At the HSE06 on r²SCAN geometries level, an O atom (bonded to 3 Ga and 1 Zn; to 2 Ga and 2 Zn without the defect; 2.28 Å from the defect) at an O vacancy (charge +2; the missing O was bonded to 2 Ga and 1 Zn; nearest metals Ga at 2.0 Å, Ga at 2.1 Å, Zn at 2.1 Å, Ga at 2.2 Å and Ga at 3.2 Å) in amorphous Ga-Zn mixed oxide with a molar Ga-to-Zn ratio of 1:1 (remark: such values missed their lab check; a learned potential made the glass; includes a lasting rearrangement of the glass; the sign means little, as η is near 1) shows a ¹⁷O C_Q of -3.42 MHz. At the PBEsol level, t-phase ZrO<sub>2</sub> (P42/nmc) with 12.5% Ho (cation-site basis) and 3.12% compensating O vacancies (O-site basis) (fully relaxed Zr<sub>28</sub>Ho<sub>4</sub>O<sub>62</sub> supercell, one special quasi-random structure) (remark: not checked against measurements) shows a shortest pseudocubic lattice parameter of 5.111 angstrom, an intermediate axis length of the pseudocubic unit cell of 5.113 angstrom and a longest cell edge in the pseudocubic setting of 5.139 angstrom. At the HSE06 level, Al on Hf's site next to Lu on Hf's site in monoclinic HfO2 (space group P21/c) (charge -1, spin 1/2, about C1 symmetry, nucleus: Hf with 7 O at 2.02 to 2.30 Å, 2.14 Å from the atom with the most spin) (remark: this charge is never the stable one; the isotropic part lacks core polarization) shows a Hf-177 isotropic HFCC of -23.4 MHz and a ¹⁷⁷Hf anisotropic hyperfine parameter b (A∥ = a + 2b) of 0.91 MHz. At the HSE06 level, a carbon atom occupying an oxygen lattice site next to a fluorine atom occupying an oxygen lattice site in HfZrO<sub>4</sub> (HZO) (space group Pc) (polar orthorhombic phase, Hf and Zr in alternate (001) planes, charge -2, spin 1/2, on the O site with 1 Hf and 2 Zr at a mean 2.11 Å and the O site with 2 Hf and 2 Zr at a mean 2.19 Å, about C1 symmetry, nucleus: Zr with 6 O at 2.11 to 2.43 Å and 1 F at 2.14 Å, with the most spin) shows a N↑ − N↓ in the atom's Voronoi cell of 0.425 electrons, a N<sub>s</sub>↑ − N<sub>s</sub>↓ in the atom's PAW sphere of 0.037 electrons, an integrated p spin density inside the atomic PAW sphere of -0.001 electrons, a d contribution to the site's PAW-sphere spin magnetisation of 0.326 electrons and an atomic f spin population ρ<sub>f</sub> (PAW sphere) of 0.001 electrons. At the PBEsol level, the band of the O-H stretch of weakly hydrogen-bonded OH bonded to Si (the higher in wavenumber of 2 such; 2 modes per cell) at the reacting site before the step O-H* + InMe3 → O-InMe2* + CH4 on α-cristobalite SiO<sub>2</sub>(101) surface with 4.9 single silanol groups per nm² (cell covering 1.6 square nanometres) (remark: not checked against measurements; rough, from few k-points) shows an in-plane infrared intensity I<sub>x</sub> + I<sub>y</sub> per cell of 790 km/mol. At the PBEsol on rescaled r²SCAN geometries level, a free-standing 1.27 nm thick (101) film of Os2Al3 (space group I4/mmm) (21 atomic layers, both faces Al-terminated and cut 0.59 Å above the next Al layer, 300 K, current along [1-1-1]) (remark: not checked against measurements; functionals differ widely on its moments) shows a ballistic conductance per width G/W at -0.2 eV relative to the Fermi level of 4.44 G₀/nm, a ballistic conductance per width G/W at -0.1 eV relative to the Fermi level of 5.16 G₀/nm, a ballistic conductance per width G/W at +0.1 eV relative to the Fermi level of 3.79 G₀/nm and a ballistic conductance per width G/W at +0.2 eV relative to the Fermi level of 3.24 G₀/nm. At the r2SCAN level, an O atom (bonded to 3 Ga; 2.61 Å from the defect) at an O vacancy with two H 2.7 and 4.2 Å away (charge +2; as one H on metal and a hydroxyl; the missing O was bonded to 3 Ga; the metals nearest to the vacant site are Ga at 2.0 Å, Ga at 2.1 Å, Ga at 2.4 Å, Ga at 2.8 Å and Ga at 3.4 Å) in amorphous Ga-Zn mixed oxide with a molar Ga-to-Zn ratio of 5:1 (remark: such values missed their lab check; a learned potential made the glass) shows a ¹⁷O C_Q of 4.62 MHz and a quadrupolar asymmetry of 0.58. According to harmonic transition-state theory on rev-vdW-DF2, C–N bond cleavage in chemisorbed CN, leaving C and N adatoms on Rh(100) (remark: this method missed its lab check on barriers) has a log10 of the rate constant of the forward reaction in s⁻¹ at 200 °C of -4.5, a log10 of the rate constant of the forward reaction in s⁻¹ at 300 °C of -1.5, a log10 of the rate constant of the forward reaction in s⁻¹ at 400 °C of 0.6 and a log10 of the reverse rate constant in s⁻¹ at 300 °C, per site at unit coverages of -6.7. According to RPBE on r²SCAN geometries, Cr migration by the vacancy mechanism in VN (space group P-6m2) (on V's site, paired with a vacancy of V, rich limits set by the pure elements or spontaneous vacancies, ignoring other compounds) (remark: the same calculation in r2SCAN missed its lab check; diffusion in real samples may be far faster) has an E<sub>a</sub> for diffusion, equilibrium c<sub>v</sub>, V-rich of 6.59 eV and an E<sub>a</sub> for diffusion, equilibrium c<sub>v</sub>, N-rich of 4.65 eV. According to r²SCAN+rVV10, perovskite SrTiO<sub>3</sub>:Ba,Zr (2 Ba_Sr + 2 Zr_Ti per 8 f.u.) (a single unstressed quasirandom cell of Cc symmetry, pseudocubic lattice parameters a ≤ b ≤ c) (remark: not checked against measurements; the cell is polar, so this may be a frozen ferroelectric's response; omits the quantum motion that keeps real SrTiO3 non-polar; includes local shifts around the defects) has a P<sub>ion</sub> (formal charges) of 18.7 μC/cm2. At the DD-PBE0 on HSE06 geometries level, a nitrogen atom occupying an oxygen lattice site next to a sodium atom occupying a magnesium lattice site in MgO (magnesium oxide) (space group Fm-3m) (charge -1, spin 1/2, about C4v symmetry, nucleus: Mg with 5 O at 2.05 to 2.11 Å and 1 N at 2.10 Å, 2.1 Å from the atom with the most spin) shows a ²⁵Mg nuclear quadrupole coupling constant of 1.16 MHz and a N↑ − N↓ in the atom's Voronoi cell of 0.052 electrons. At the r²SCAN+rVV10 on r²SCAN geometries level, nickel interstitial in amorphous GeS<sub>2</sub> (mean over the most stable site of each cell) (remark: not checked against measurements; a learned potential made the glass; the guest binds to a flaw of the glass in some cells) shows a transition level ε(0/-) measured from the VBM of 1.23 eV. According to r2SCAN, an ordered alloy with As on 1 of 16 Cu sites in Cu (space group Fm-3m) (neutral Cu15As cell of symmetry Im-3m, in tension along [110], other stresses relaxed) has a deformation energy ΔE at 1% strain in tension of 0.5 meV atom⁻¹, a deformation energy ΔE at 2.5% strain in tension of 2.7 meV atom⁻¹, a deformation energy ΔE at 5% strain in tension of 9.1 meV atom⁻¹, a deformation energy ΔE at 6.2% strain in tension of 13.0 meV atom⁻¹, a deformation energy ΔE at 7.5% strain in tension of 17.1 meV atom⁻¹ and a deformation energy ΔE at 8.8% strain in tension of 21.1 meV atom⁻¹. According to PBEsol, Zn at the Σ5 (001) twist grain boundary in fcc Ir (one solute atom per 0.74 nm²) (remark: only its sign in r2SCAN was checked against measurements) has a Rice-Wang change in cleavage work per impurity atom (negative when embrittling), impurity at its minimum-energy site on either cleaved surface of -0.93 eV. At the r2SCAN level, beryllium interstitial in amorphous W<sub>64</sub>B<sub>20</sub>N<sub>16</sub> (largest interstitial voids as initial sites, relaxed, arithmetic mean over sites) (remark: a learned potential made the glass) shows a local magnetic moment of Be in the relaxed position of 0 μB and a first-neighbour distance of the Be atom at its local energy minimum of 1.70 angstrom. At the HSE06 level, a magnesium atom occupying a silicon lattice site next to silicon on the nitrogen site in beta-silicon nitride (space group P6<sub>3</sub>/m) (charge -2, spin 1/2, on the N site with 3 Si at a mean 1.74 Å, about Cs symmetry, nucleus: N with 2 Si at 1.64 to 1.65 Å and 1 Mg at 1.89 Å, 3.68 Å from the atom with the most spin) shows a smallest-magnitude principal value of the ¹⁴N hyperfine tensor of 4.04 MHz, an intermediate-magnitude principal value of the ¹⁴N hyperfine tensor of 4.04 MHz, a ¹⁴N hyperfine A-tensor eigenvalue with the largest absolute value of 6.14 MHz and a core-polarization correction to the ¹⁴N Fermi-contact hyperfine coupling of -0.50 MHz. According to DD-r²SCAN, a gallium atom occupying an indium lattice site next to an indium vacancy defect in bixbyite indium oxide (first In site 6-coordinate by O, mean 2.19 Å, second In site 6-coordinate by O, mean 2.19 Å, spin-only moments 1 μB (charge 0) and 0 μB (charge -1)) (remark: the host also self-traps holes; from an extrapolated curve; such barriers missed their lab check, and real ones can be far lower) has a height of the crossing point above the initial-state minimum in the configuration coordinate diagram, hole capture at q = -1 of 0.29 eV. According to ωB97M-V/C-PCM//B3LYP-D4, combined attack by H<sub>3</sub>PO<sub>4</sub>(aq) and H<sub>3</sub>O⁺(aq) on the SiON model cluster Si(NH<sub>2</sub>)<sub>2</sub>(OH)-OSiH<sub>3</sub> with rupture of the Si–O bond (3 more waters included explicitly, 1 mol dm⁻³ etchant with its components already associated, proceeds associatively) (remark: this method missed its lab check) has a Gibbs free energy of association of the separated reactants into the reactant complex at 25 °C of -15.5 kJ mol⁻¹, a relative Gibbs energy of TS1 (Si-O bond forming and H transfer, 25 °C, separated reactants taken as zero) of -6.6 kJ mol⁻¹, a G<sub>rel</sub> of the 1st intermediate (adduct, T = 25 °C, referenced to separated reactants) of -29.6 kJ mol⁻¹, a ΔG of TS2 vs. separated reactants (H transfer, 25 °C) of -13.1 kJ mol⁻¹, a Gibbs free energy of the second intermediate (adduct) relative to the separated reactants at 25 °C of -25.8 kJ mol⁻¹ and a free energy of the H-transfer transition state TS3 relative to the isolated reactants at 25 °C of -2.5 kJ mol⁻¹. At the r2SCAN level, Pb substituting for Al at the Σ7 (321)[-111] symmetric tilt grain boundary in fcc Al (one Pb atom per 0.30 nm² of boundary, pulled along its normal at 0 K with the lateral lattice held, 52-site bicrystal 4.9 Å across at its narrowest with boundaries 14 Å apart, strain counted from the clean bicrystal's length, tension positive) shows a normal stress σ<sub>n</sub> (ε = 0%) of -2.9 GPa, a normal stress σ<sub>n</sub> (ε = 3%) of 0.4 GPa and a normal stress σ<sub>n</sub> (ε = 6%) of 2.2 GPa. At the r²SCAN+rVV10 + harmonic transition-state theory on rescaled r²SCAN geometries and vibrations level, Cl migration by the interstitial mechanism in IrSi (space group Pnma) (in the fastest direction, along [010], under 1 bar each of HCl and H2, as if the solution stayed dilute and no compound formed) (remark: not checked against measurements; the small cell strains the interstitial, raising its energy; the small cell strains the saddle, raising its energy) shows a log10 permeability in atoms/(m·s) at 100 °C of -74.6, a log10 permeability in atoms/(m·s) at 400 °C of -33.9 and a log10 permeability in atoms/(m·s) at 800 °C of -15.0. At the RPBE ΔSCF on r²SCAN+rVV10 geometries level, a Cl atom (in Cl3W; bonded to W, and to Ti of the surface; one of 2 alike) of reacted WCl6 (split into Cl3W (on Si and Ti) and 3 × Cl (on Ti)) on clean (001) face of TiSi<sub>2</sub> in the C54 structure (adsorbate coverage of 0.64 per nm²) (remark: not checked against measurements; the thin slab distorts; the surface is metastable, as it has a lower form; other products may be lower) shows a Cl 2p3/2 binding energy shift relative to Cl bonded to W in gas-phase WCl<sub>6</sub> (work function of the adsorbate-free surface added) of -2.83 eV. According to r²SCAN + T-matrix, an interstitial tungsten atom in cubic boron arsenide (space group F-43m) (neutral charge state) (remark: not checked against measurements; rough, as a distortion around the defect is nearly unstable) has a first (lowest) phonon-scattering resonance frequency, from phase shifts, whether sharp or broad of 2.8 THz. At the CCSD(T)//ωB97X-D3(BJ) level, the gas-phase dissociative electron attachment e⁻ + MoEtCl4 → MoCl4 + C2H5⁻ (remark: not checked against measurements; some of this molecule's thresholds have a large triples correction) shows a thermochemical threshold E<sub>th</sub>(0 K) of 1.30 eV. According to ωB97M-V//ωB97X-D3(BJ), the product complex in the MoF<sub>5</sub> + GeH<sub>3</sub>F abstraction channel of the gas-phase MoF<sub>6</sub> + GeH<sub>3</sub> reaction (2S+1 = 2) (remark: not checked against measurements) has a H<sub>rel</sub> (298 K, separated reactants as zero) of -255.9 kJ mol⁻¹.